{"formula": "WSe3", "sg": "P4/ncc", "xc": "DFT (LDA)", "computed VBM–CBM gap [eV]": 0.39}